First-principles data

Compound	System	Method	Remark	E_a from the adsorbed state [eV]	TS energy vs. separated reactants [eV]	E_b,rev referenced to the adsorbed products [eV]	Overall activation energy, largest rise from any state to a later one, with desorption included [eV]
alpha-cristobalite SiO2 (101) surface, single silanol coverage 4.9 /nm²	reaction O-H* + WF6 → O-WF5* + HF (first ligand exchange), 1.63 nm² slab cell	r²SCAN+rVV10	this method missed its lab check on barriers	0.71	0.35	0.74	0.71